Relaxed structures from a DFT study of the reaction O-H* + ZrCl4 → O-ZrCl3* + HCl (first ligand exchange) on amorphous InGaZnO4 with 6.9 OH per nm²

They can include metastable forms, forms that only their symmetry keeps from distorting, and reference structures, such as a clean host or a free molecule. Many lattices were held, and may come from another functional. Learned potentials proposed many of the starting structures, and made any amorphous part.

A slab (3 Cl, 12 Ga, 13 H, 12 In, 55 O, 12 Zn and 1 Zr atoms), relaxed in r2SCAN+rVV10 with the first 49 atoms held:
108
Lattice="10.829 0 0 0.3179 10.7511 0 0 0 27.5" pbc="T T F"
H 6.159 1.301 6.038
H 9.985 6.903 6
O 6.706 1.677 6.732
H 1.831 8.44 6.737
O 10.09 6.826 6.95
O 8.868 9.608 7.05
H 6.772 5.285 7.134
O 2.513 8.651 7.381
H 3.297 10.146 7.561
Zn 3.717 7.121 7.902
Zn 6.086 3.032 8.03
O 6.423 4.947 7.963
O 2.601 5.678 8.016
In 7.698 0.346 8.124
Zn 0.766 6.134 8.088
Ga 9.493 8.29 8.071
O 3.888 10.652 8.162
O 5.386 7.717 8.442
O 4.489 2.702 9.114
O 0.259 7.92 9.051
O 1.716 3.176 9.243
Zn 1.709 9.127 9.236
Ga 4.83 9.322 9.173
O 7.258 2.042 9.269
In 2.622 1.39 9.402
H 9.552 5.044 9.396
O 10.501 5.272 9.447
O 6.345 10.305 9.376
O 8.415 7.617 9.45
In 3.377 4.463 9.578
In 6.727 6.307 9.645
O 9.246 10.389 9.787
O 0.994 0.127 9.881
O 3.435 8.629 10.243
In 5.629 1.426 10.6
O 8.09 4.944 10.619
O 4.987 5.459 10.582
Ga 10.218 0.599 10.681
O 9.913 2.411 10.734
Zn 8.079 2.971 10.749
In 10.23 7.105 10.838
In 7.68 9.351 10.783
In 0.573 3.853 10.89
O 3.678 0.929 11.12
O 2.184 5.177 11.183
Zn 4.381 7.154 11.381
O 6.287 7.765 11.385
O 6.467 2.804 11.964
Zn 2.419 8.977 11.968
O 0.559 8.517 11.877
O 6.583 0.069 11.994
O 1.532 2.356 12.122
O 10.4 5.536 12.214
Zn 5.665 4.567 12.297
Ga 8.674 4.979 12.445
O 9.949 0.35 12.527
O 8.76 8.318 12.465
Ga 2.89 1.194 12.87
O 3.307 7.32 12.903
Ga 7.106 7.546 13.077
Ga 10.28 9.341 13.1
O 8.909 3.308 13.218
In 2.305 5.426 13.28
O 7.177 5.715 13.251
O 3.051 10.108 13.322
In 10.755 2.177 13.475
In 6.535 1.26 13.622
O 4.281 4.632 13.694
O 4.447 1.653 13.887
O 5.99 8.437 14.233
Zn 4.08 8.618 14.162
O 1.649 1.347 14.468
O 0.99 4.048 14.545
O 1.259 6.614 14.735
Ga 4.715 3.235 14.792
O 10.774 9.65 14.849
O 6.597 2.959 15.02
Ga 8.407 3.361 15.032
O 7.346 0.044 15.158
H 1.804 7.308 15.177
Zn 1.855 10.322 15.205
O 9.71 2.08 15.444
O 9.142 4.92 15.626
O 8.409 7.969 15.603
Ga 7.004 9.156 15.61
O 2.8 8.676 15.668
Zn 9.176 0.297 15.79
Ga 0.243 5.352 15.753
H 6.255 5.787 15.838
In 1.549 2.551 16.136
O 3.642 3.185 16.322
Zn 10.335 8.444 16.301
Ga 8.54 6.394 16.589
H 3.117 8.586 16.572
O 6.653 5.938 16.709
H 3.661 4.026 16.812
O 10.395 6.682 16.946
O 1.416 0.656 17.025
O 5.944 8.877 17.108
O 0.954 4.256 17.188
Cl 3.652 6.221 17.431
O 10.002 10.067 17.404
H 0.641 0.421 17.558
H 0.621 4.387 18.08
Zr 5.721 7.315 18.113
H 9.39 9.965 18.14
Cl 8.079 6.89 18.933
Cl 5.031 7.94 20.298

A slab (3 Cl, 12 Ga, 13 H, 12 In, 55 O, 12 Zn and 1 Zr atoms), relaxed in r2SCAN+rVV10 with the first 49 atoms held:
108
Lattice="10.829 0 0 0.3179 10.7511 0 0 0 27.5" pbc="T T F"
H 6.159 1.301 6.038
H 9.985 6.903 6
O 6.706 1.677 6.732
H 1.831 8.44 6.737
O 10.09 6.826 6.95
O 8.868 9.608 7.05
H 6.772 5.285 7.134
O 2.513 8.651 7.381
H 3.297 10.146 7.561
Zn 3.717 7.121 7.902
Zn 6.086 3.032 8.03
O 6.423 4.947 7.963
O 2.601 5.678 8.016
In 7.698 0.346 8.124
Zn 0.766 6.134 8.088
Ga 9.493 8.29 8.071
O 3.888 10.652 8.162
O 5.386 7.717 8.442
O 4.489 2.702 9.114
O 0.259 7.92 9.051
O 1.716 3.176 9.243
Zn 1.709 9.127 9.236
Ga 4.83 9.322 9.173
O 7.258 2.042 9.269
In 2.622 1.39 9.402
H 9.552 5.044 9.396
O 10.501 5.272 9.447
O 6.345 10.305 9.376
O 8.415 7.617 9.45
In 3.377 4.463 9.578
In 6.727 6.307 9.645
O 9.246 10.389 9.787
O 0.994 0.127 9.881
O 3.435 8.629 10.243
In 5.629 1.426 10.6
O 8.09 4.944 10.619
O 4.987 5.459 10.582
Ga 10.218 0.599 10.681
O 9.913 2.411 10.734
Zn 8.079 2.971 10.749
In 10.23 7.105 10.838
In 7.68 9.351 10.783
In 0.573 3.853 10.89
O 3.678 0.929 11.12
O 2.184 5.177 11.183
Zn 4.381 7.154 11.381
O 6.287 7.765 11.385
O 6.467 2.804 11.964
Zn 2.419 8.977 11.968
O 0.56 8.513 11.881
O 6.592 0.077 11.989
O 1.536 2.354 12.12
O 10.404 5.535 12.216
Zn 5.664 4.572 12.296
Ga 8.676 4.98 12.441
O 9.955 0.345 12.529
O 8.76 8.314 12.466
Ga 2.894 1.189 12.872
O 3.3 7.316 12.901
Ga 7.102 7.541 13.08
Ga 10.279 9.336 13.105
O 8.908 3.298 13.204
O 7.177 5.711 13.237
In 2.295 5.428 13.279
O 3.05 10.102 13.332
In 10.761 2.172 13.469
In 6.539 1.274 13.616
O 4.257 4.614 13.664
O 4.453 1.652 13.893
O 5.992 8.475 14.204
Zn 4.077 8.594 14.174
O 1.651 1.343 14.468
O 0.984 4.049 14.541
Ga 4.708 3.247 14.783
O 1.259 6.617 14.762
O 10.776 9.635 14.857
O 6.595 2.987 15.042
Ga 8.413 3.364 15.014
O 7.379 0.058 15.131
H 1.811 7.306 15.207
Zn 1.867 10.309 15.203
O 9.723 2.1 15.451
O 9.135 4.95 15.572
O 8.372 7.961 15.607
Ga 6.994 9.188 15.586
O 2.802 8.651 15.685
Zn 9.197 0.31 15.795
Ga 0.243 5.35 15.75
In 1.55 2.551 16.133
O 3.64 3.197 16.317
Zn 10.332 8.462 16.339
Ga 8.579 6.409 16.574
H 3.161 8.57 16.576
H 3.666 4.035 16.813
H 6.42 5.324 16.858
O 1.412 0.658 17.016
O 10.378 6.681 16.982
O 5.903 8.992 17.064
O 0.969 4.271 17.182
O 6.965 5.922 17.389
Cl 4.014 6.199 17.438
O 10.012 10.088 17.412
H 0.651 0.419 17.566
H 0.659 4.416 18.08
H 9.378 9.931 18.122
Zr 5.871 7.606 18.32
Cl 8.183 7.862 19.123
Cl 4.726 8.31 20.265

A slab (3 Cl, 12 Ga, 13 H, 12 In, 55 O, 12 Zn and 1 Zr atoms), relaxed in r2SCAN+rVV10 with the first 49 atoms held:
108
Lattice="10.829 0 0 0.3179 10.7511 0 0 0 27.5" pbc="T T F"
H 6.159 1.301 6.038
H 9.985 6.903 6
O 6.706 1.677 6.732
H 1.832 8.44 6.737
O 10.09 6.826 6.95
O 8.868 9.608 7.05
H 6.772 5.285 7.134
O 2.513 8.651 7.381
H 3.297 10.146 7.561
Zn 3.717 7.121 7.902
Zn 6.086 3.032 8.03
O 6.423 4.947 7.963
O 2.601 5.678 8.016
In 7.698 0.346 8.124
Zn 0.766 6.134 8.088
Ga 9.493 8.29 8.071
O 3.888 10.652 8.162
O 5.386 7.717 8.442
O 4.489 2.702 9.114
O 0.259 7.92 9.051
O 1.716 3.176 9.243
Zn 1.709 9.127 9.236
Ga 4.83 9.322 9.173
O 7.258 2.042 9.269
In 2.622 1.39 9.402
H 9.552 5.044 9.396
O 10.501 5.272 9.447
O 8.415 7.617 9.45
O 6.345 10.305 9.376
In 3.377 4.463 9.578
In 6.727 6.307 9.645
O 9.246 10.39 9.787
O 0.994 0.127 9.881
O 3.435 8.628 10.243
In 5.629 1.426 10.6
O 8.09 4.944 10.619
O 4.987 5.459 10.582
Ga 10.218 0.599 10.681
O 9.913 2.411 10.734
Zn 8.079 2.971 10.749
In 10.23 7.105 10.838
In 7.68 9.351 10.783
In 0.573 3.853 10.89
O 3.678 0.929 11.12
O 2.184 5.177 11.183
Zn 4.381 7.154 11.381
O 6.286 7.765 11.385
O 6.467 2.804 11.964
Zn 2.419 8.978 11.968
O 0.543 8.532 11.88
O 6.538 0.058 11.992
O 10.429 5.534 12.204
O 1.535 2.338 12.277
Zn 5.705 4.583 12.251
O 9.992 0.357 12.544
Ga 8.701 4.982 12.452
O 8.734 8.299 12.476
Ga 2.94 1.217 12.847
O 3.296 7.368 12.899
Ga 7.068 7.535 13.075
Ga 10.225 9.345 13.095
O 8.93 3.304 13.188
O 7.176 5.711 13.205
In 2.277 5.454 13.275
O 3.001 10.161 13.337
In 6.535 1.273 13.621
In 10.764 2.182 13.639
O 4.254 4.672 13.556
O 4.406 1.722 13.925
Zn 4.096 8.598 14.212
O 6.004 8.411 14.272
O 1.068 4.039 14.577
Ga 4.786 3.382 14.715
O 1.196 6.61 14.725
O 1.45 1.251 14.869
O 6.598 2.996 14.941
O 10.674 9.537 14.864
Ga 8.375 3.458 15.005
Zn 1.751 10.125 14.955
O 7.77 10.744 15.003
H 1.727 7.315 15.173
O 9.119 5.101 15.362
O 9.594 2.161 15.483
O 2.739 8.593 15.63
Ga 0.184 5.354 15.735
Ga 6.884 9.278 15.672
Zn 9.181 0.35 15.808
In 1.886 2.723 16.2
O 8.175 8.092 16.177
O 3.815 3.62 16.281
Zn 10.203 8.486 16.489
H 2.965 8.62 16.578
Ga 8.49 6.329 16.662
O 5.475 9.836 16.713
H 4.342 3.252 17.031
O 10.323 6.667 16.995
O 0.757 4.184 17.181
O 10.214 10.216 17.38
O 7.232 5.381 17.506
O 2.624 1.244 17.642
H 1.866 0.695 17.902
H 0.857 4.556 18.063
H 6.689 5.88 18.125
Cl 5.615 2.099 18.156
H 9.76 10.297 18.224
Zr 4.679 10.738 18.161
Cl 2.787 9.189 18.663
Cl 5.862 9.976 20.08

A slab (3 Cl, 12 Ga, 13 H, 12 In, 55 O, 12 Zn and 1 Zr atoms), relaxed in r2SCAN+rVV10 with the first 49 atoms held:
108
Lattice="10.829 0 0 0.3179 10.7511 0 0 0 27.5" pbc="T T F"
H 6.159 1.301 6.038
H 9.985 6.903 6
O 6.706 1.677 6.732
H 1.831 8.44 6.737
O 10.09 6.826 6.95
O 8.868 9.608 7.05
H 6.772 5.285 7.134
O 2.513 8.651 7.381
H 3.297 10.146 7.561
Zn 3.717 7.121 7.902
Zn 6.086 3.032 8.03
O 6.423 4.947 7.963
O 2.601 5.678 8.016
In 7.698 0.346 8.124
Zn 0.766 6.134 8.088
Ga 9.493 8.29 8.071
O 3.888 10.652 8.162
O 5.386 7.717 8.442
O 4.489 2.702 9.114
O 0.259 7.92 9.051
O 1.716 3.176 9.243
Zn 1.709 9.127 9.236
Ga 4.83 9.322 9.173
O 7.258 2.042 9.269
In 2.622 1.39 9.402
H 9.552 5.044 9.396
O 10.501 5.272 9.447
O 6.345 10.305 9.376
O 8.415 7.617 9.45
In 3.377 4.463 9.578
In 6.727 6.307 9.645
O 9.246 10.389 9.787
O 0.994 0.127 9.881
O 3.435 8.629 10.243
In 5.629 1.426 10.6
O 8.09 4.944 10.619
O 4.987 5.459 10.582
Ga 10.218 0.599 10.681
O 9.913 2.411 10.734
Zn 8.079 2.971 10.749
In 10.23 7.105 10.838
In 7.68 9.351 10.783
In 0.573 3.853 10.89
O 3.678 0.929 11.12
O 2.184 5.177 11.183
Zn 4.381 7.154 11.381
O 6.287 7.765 11.385
O 6.467 2.804 11.964
Zn 2.419 8.977 11.968
O 0.577 8.48 11.925
O 6.626 0.115 11.963
O 10.406 5.521 12.216
O 1.537 2.38 12.269
Zn 5.671 4.596 12.295
Ga 8.665 4.983 12.448
O 8.792 8.309 12.366
O 10.023 0.325 12.557
Ga 2.922 1.242 12.831
O 3.261 7.342 12.882
Ga 10.247 9.296 13.115
O 8.885 3.287 13.2
O 7.142 5.717 13.192
Ga 7.15 7.581 13.18
In 2.249 5.462 13.273
O 2.916 10.204 13.308
In 6.488 1.309 13.585
In 10.734 2.175 13.559
O 4.216 4.645 13.645
O 4.387 1.702 13.917
O 5.876 8.722 13.976
Zn 4.035 8.622 14.127
O 0.922 4.144 14.544
O 1.502 1.339 14.839
Ga 4.707 3.317 14.785
O 1.251 6.682 14.77
O 10.698 9.603 14.917
Zn 1.778 10.211 14.948
O 6.552 2.992 15.013
Ga 8.353 3.405 15.015
O 8.074 7.881 14.99
O 7.302 0.103 15.076
H 1.799 7.36 15.228
O 9.071 5.025 15.445
O 9.654 2.138 15.471
Ga 6.864 9.235 15.451
Zn 9.103 0.323 15.634
O 2.828 8.704 15.648
Ga 10.925 5.518 15.707
In 1.491 2.847 16.194
Ga 8.324 6.539 16.246
O 3.634 3.291 16.337
H 3.225 8.778 16.524
Zn 10.574 8.668 16.699
O 10.082 6.885 16.814
H 3.866 3.96 16.993
O 5.908 9.002 16.978
O 0.866 4.57 17.209
O 6.879 6.177 17.24
H 6.389 7.001 17.388
O 9.62 10.302 17.438
H 6.149 9.627 17.67
H 1.998 0.905 17.927
O 1.25 1.519 17.921
H 0.266 4.476 17.963
Cl 1.47 9.255 18.3
Zr 10.344 0.558 18.68
Cl 9.258 2.706 18.672
Cl 10.347 10.654 20.919
